With r2SCAN+U, we obtain for triclinic SrZnCo(PO$_{4}$)$_{2}$ (P$\bar{1}$, No. 2) a net spin moment of 0.0 μ_B/atom.